First-principles data

We ran GGA-PBE on a neutral Ga-site vacancy (V_Ga) (site 2 of 3) in Al1 As2 Bi2 Ga3 (P3m1) (32-atom simulation cell) and found that its avg. 1NN radial relaxation around the defect (+ outward, − inward) is -0.246 Å and its maximum atomic displacement in the host lattice is 0.468 Å.

When a neutral H interstitial (Hᵢ) in Cr1 N1 Nb1 (P4/nmm) (24-atom simulation cell) is calculated with GGA-PBE, the DOS within ~0.4 eV of E_F is 0.411 states/eV per atom.

When a sheet of Sb2 Sn1 Te4 (R3̄m) (1-layer) is calculated with rSCAN, the valence band maximum below the vacuum level is 5.0 eV.

When Nb1 S2 Se2 W1 (P6̄m2) is calculated with PBE+D3(BJ), the a-axis length is 3.290 Å and the c-axis lattice parameter is 12.27 Å.